DFT results

lithium chromium oxide (Fd3̄m) / r2SCAN+U / heat of formation -2.41 eV atom⁻¹
cobalt oxyhydroxide (P2₁2₁2₁) / r2SCAN+rVV10 / heat of formation -1.29 eV atom⁻¹
Sn₂Mn₄La (Cmmm) / r2SCAN meta-GGA / heat of formation -0.31 eV atom⁻¹
Ca₂BN₅ (Pmmm) / r2SCAN meta-GGA / heat of formation -0.83 eV atom⁻¹
V2OCl2 (P-6m2) / r2SCAN+rVV10 / heat of formation -1.82 eV atom⁻¹
V₂Al₂K₂O₉ (P3̄m1) / r2SCAN+U / heat of formation -2.67 eV atom⁻¹
IrScTe (F4̄3m) / DFT (PBE) / heat of formation -0.89 eV atom⁻¹
Tl2Pt3Se4 (Fmmm) / r2SCAN+rVV10 / heat of formation -0.37 eV atom⁻¹
VPSe3 (P312) / r2SCAN+rVV10 / heat of formation -0.53 eV atom⁻¹
MnLa₂Ge₄ (Amm2) / r2SCAN meta-GGA / heat of formation -0.68 eV atom⁻¹
SnTl₄Se₃S (P1̄) / r2SCAN meta-GGA / heat of formation -0.50 eV atom⁻¹
manganese metasilicate (Pbcn) / r2SCAN+U / heat of formation -2.71 eV atom⁻¹ [observed: MnSiO3 (P-1): formation enthalpy -1320.9 kJ/mol, or -2.738 eV/atom (298 K)]
TaCuBa₂O₆ (Fm3̄m) / r2SCAN meta-GGA / heat of formation -2.60 eV atom⁻¹
Ni₂UH₆ (P6/mmm), no spin / r2SCAN meta-GGA / heat of formation -0.17 eV atom⁻¹
cesium silver bismuth bromide (R3̄m) / HSEsol / heat of formation -1.22 eV atom⁻¹
Bi₃MgScLi₄ (R3m) / r2SCAN+rVV10 / heat of formation -0.61 eV atom⁻¹